Formula, Space group, Case, Method, Electron band mass [mₑ]
NaAlSiSe4, I-4, on the lattice of AgAlSiSe4, SCAN, 0.66